First-principles data

According to HSE06, a pair made of Ca substituting for Al and Mg substituting for Al (CaAl–MgAl) in wurtzite aluminium nitride (charge +1, spin 3/2, about Cs symmetry, nucleus: Al with 4 N at 1.86 to 1.90 Å, 5.24 Å from the atom with the most spin, mean of 2 alike) (remark: a state with opposed spins is lower; the ground state is unsure; the isotropic part lacks core polarization) has an isotropic ²⁷Al hyperfine coupling a of -9.20 MHz and an axial ²⁷Al hyperfine coupling b (A∥ = a + 2b) of 0.31 MHz.